GaAl3N3P (Amm2) (at 3 GPa) was studied in HSE12s, where its cell volume per atom equals 12 Å3/atom.